First-principles data

(10-10) Ta2WN3 surface (P-62m), 13.4 Å thick layer
functional: PBEsol
average nearest-neighbour interatomic distance: 2.023 Å
vertical distance between the film's topmost and bottommost nuclei: 12.37 Å
shortest interatomic distance d_min: 1.937 Å

(110) YSc4N5 surface (I4/m), 15.3 Å thick layer
functional: PBEsol
average nearest-neighbour interatomic distance: 2.150 Å
vertical distance between the film's topmost and bottommost nuclei: 14.15 Å
shortest interatomic distance d_min: 1.978 Å

ScRu, (110)-oriented film, thickness ~9 Å, Nb replacing the outermost Sc atoms
functional: PBE
average nearest-neighbour interatomic distance: 2.653 Å
out-of-plane distance between the outermost atoms: 6.614 Å
shortest interatomic distance between a substituted site and the remainder of the film: 2.599 Å

LiGaTe2, (11-20)-oriented film, film thickness ~11 Å, plane indexed on the ordered lattice, S replacing the outermost Te atoms
functional: PBE
average nearest-neighbour interatomic distance: 2.481 Å
out-of-plane distance between the outermost atoms: 9.053 Å
shortest interatomic distance between a substituted site and the remainder of the film: 2.182 Å

(001) InAs surface (Pa-3), 3.8 Å thick layer
functional: r2SCAN
average nearest-neighbour interatomic distance: 2.594 Å
vertical distance between the film's topmost and bottommost nuclei: 2.458 Å
shortest interatomic distance d_min: 2.594 Å

(001) InGaAlN3 surface (P21), 9.8 Å thick layer
functional: r2SCAN
average nearest-neighbour interatomic distance: 1.899 Å
vertical distance between the film's topmost and bottommost nuclei: 8.476 Å
shortest interatomic distance d_min: 1.782 Å

(110) Sc2InN3 surface (I4/mmm), 6.7 Å thick layer
functional: LDA
average nearest-neighbour interatomic distance: 2.178 Å
vertical distance between the film's topmost and bottommost nuclei: 4.571 Å
shortest interatomic distance d_min: 2.145 Å

(110) ZrTiN2 surface (P4/mmm), 8.8 Å thick layer
functional: PBEsol
average nearest-neighbour interatomic distance: 2.100 Å
vertical distance between the film's topmost and bottommost nuclei: 6.754 Å
shortest interatomic distance d_min: 1.964 Å

(11-20) AlBN2 surface (P3m1), 7.1 Å thick layer
functional: PBE
average nearest-neighbour interatomic distance: 1.632 Å
vertical distance between the film's topmost and bottommost nuclei: 6.394 Å
shortest interatomic distance d_min: 1.415 Å

CdZn2Te3 (I-4m2), (100) surface, 11.0 Å film
functional: PBEsol
average nearest-neighbour interatomic distance: 2.633 Å
vertical distance between the film's topmost and bottommost nuclei: 9.348 Å
shortest interatomic distance d_min: 2.569 Å

(110) AuGaAl surface (P4mm), 6.5 Å thick layer
functional: PBEsol
average nearest-neighbour interatomic distance: 2.604 Å
vertical distance between the film's topmost and bottommost nuclei: 4.530 Å
shortest interatomic distance d_min: 2.536 Å

LiBeAs (P4/nmm), (100) surface, 7.5 Å film
functional: PBEsol
average nearest-neighbour interatomic distance: 2.347 Å
vertical distance between the film's topmost and bottommost nuclei: 5.710 Å
shortest interatomic distance d_min: 2.180 Å

(11-20) SrGe2 surface (P-3m1), 10.5 Å thick layer
functional: PBE
average nearest-neighbour interatomic distance: 2.793 Å
vertical distance between the film's topmost and bottommost nuclei: 8.744 Å
shortest interatomic distance d_min: 2.518 Å

CdZnSeTe (R3m), (11-20) surface, 4.4 Å film
functional: PBE
average nearest-neighbour interatomic distance: 2.509 Å
vertical distance between the film's topmost and bottommost nuclei: 2.660 Å
shortest interatomic distance d_min: 2.425 Å

Zr3HfSe8 (Pmm2), sheet, 1 layer
functional: PBE+D3(BJ)
average nearest-neighbour interatomic distance: 2.596 Å
out-of-plane distance between the outermost atoms: 6.043 Å
a: 3.750 Å
length of lattice vector b: 10.63 Å

HfPt2S6 (C2/m), sheet, 2 layers
functional: PBE+D3(BJ)
average nearest-neighbour interatomic distance: 2.413 Å
out-of-plane distance between the outermost atoms: 8.654 Å
mean interlayer d-spacing: 5.412 Å